Simulation summary

Task: estimate the DFT (r2SCAN) result for Ba4Lu3HO7I2 in P21.
Answer: atomic volume 20.9 Å3/atom

Q: What does DFT (r2SCAN) give for Zr3MoSi4O16 in Pmm2?
A: The maximum local moment m_max is 1.20 μ_B, the magnetisation μ_0M is 0.00 T and the FM stabilisation energy against the most favourable competing order is -3 meV per magnetic atom.

Task: estimate the hybrid DFT (HSE06) result for Li2Sr3(O2)4 in C2/m.
Answer: total magnetic moment per atom 0.00 Bohr magnetons per atom

Task: estimate the DFT-PBEsol result for Cs2La3Th3Ge5Se7 in P1.
Answer: K_0 37 GPa

Task: estimate the DFT (r2SCAN) result for cristobalite-type BAsO4.
Answer: shear modulus μ 47 GPa and Young's modulus (Y) 111 GPa

Q: What does r2SCAN+U give for CsTiCl3 in Pm-3m?
A: The mass per unit volume is 3.47 g/cm3 and the decomposition energy (negative if stable) is 25 meV per atom.

Q: What does hybrid DFT (HSE06) give for SrSO4 in Cmcm?
A: The computed min. direct gap is 8.05 eV.

Task: estimate the DFT (r2SCAN) result for the Ba4SrAs4(100) surface in Cmce.
Answer: γ_surf 0.57 J/m^2

Q: What does DFT (r2SCAN) give for Al2O2(TeO3) in P-1?
A: The E_form is -2.39 eV/atom.

Q: What does hybrid DFT (HSE06) give for corundum-type Ir2O3 (no spin)?
A: The atomic volume is 10.8 Å3/atom.

Task: estimate the DFT (r2SCAN) result for AlF3 in R-3.
Answer: computed band gap E_g 8.22 eV
Experiment gives AlF3 (R-3c) a band gap of 11.0 eV (approximate value).

Task: estimate the DFT (r2SCAN) result for Ni2CuZn in Pmma.
Answer: K_0 179 GPa

Q: What does DFT (r2SCAN) give for MgBe2(PO4)2 in P-3c1?
A: The computed band gap E_g is 6.67 eV.

Q: What does DFT (r2SCAN) give for LiTi6Nb12C15S6 in P-31m?
A: The shear modulus μ is 81 GPa and the Young's modulus (Y) is 197 GPa.

Q: What does r2SCAN+rVV10 give for ordered In0.5Al0.5Sb in Pmc21?
A: The mass per unit volume is 5.04 g/cm3, the decomposition energy (negative if stable) is 12 meV per atom and the cohesive energy is 3.20 eV/atom.

Task: estimate the DFT (r2SCAN) result for the (001) surface of Sc4V6C9 in P2/m.
Answer: γ_surf 1.83 J/m^2